* 4H-silicon carbide [P63mc, #186], defect pair of silicon-site aluminum and a silicon monovacancy (AlSi–VSi), hk configuration on Si sites, total magnetic moment 3 μ_B for q = -2 and 2 μ_B for q = -3: HSE06 + one-dimensional multiphonon theory (remark: the spin is unsure; the pair isn't bound at some charges; from an extrapolated curve; such values missed their lab check badly, and real capture can be far faster) direct multiphonon-emission cross section for conduction-band electron capture at room temperature, q = -2 3.8e-20 cm², direct multiphonon-emission cross section for conduction-band electron capture at 150 K, q = -2 3.4e-21 cm², direct multiphonon-emission cross section for conduction-band electron capture at 450 K, q = -2 1.1e-19 cm², direct multiphonon electron capture coefficient at room temperature for the defect in charge state -2 7.5e-13 cm³/s, Ea of the electron capture cross section around 300 K, defect initially in charge state -2 0.08 eV